Simulation summary

Task: estimate the r2SCAN+D3(BJ)-ATM result for the (001) surface of Sr3Au2Sn2 (C2/m) (22.7 Å film).
Answer: computed band gap 0.0 eV

Q: What does LDA give for Sr2N2I (C2/c)?
A: The DOS within ~0.4 eV of E_F is 0.419 states/eV per atom.

Q: What does HSE12s give for Hf_La (4-fold site) in La3Rh2 (R-3) (1-in-18 replacement)?
A: The DOS within ~0.4 eV of E_F is 0.676 states/eV per atom.

Q: What does HSE06 give for a (10-10)-oriented surface of YTaN2 (R-3m) (film thickness 5.6 Å)?
A: The electron work function is 3.5 eV.

Task: estimate the PBEsol result for Co substituting for Cu (next to 4 Cu, 2 Ge and 6 Zn) in Cu6Zn5Ge (P2/m) (1 in 12) (remark: doubtful: it relaxed to a cell whose proportions differ from the given one's by over 8%).
Answer: ΔE_sub 0.0 eV

Task: estimate the PBEsol result for Sb_As in Al2PAs (R-3m) (Sb doping level: 5.56%).
Answer: DOS within ~0.4 eV of E_F 0.298 states/eV per atom

Task: estimate the HSE06 result for a (001)-oriented surface of MoCo2 (Cmcm) (film thickness 8.2 Å).
Answer: total magnetic moment per atom 1.0 μ_B/atom

Q: What does r2SCAN give for C_N in La6Sn2NO (Fm-3m) (1-in-4 replacement)?
A: The lattice constant a is 10.19 Å, the average distance from the impurity site to the 6 nearest atoms is 2.544 Å and the relative variation of the volume per atom is 0.834 %.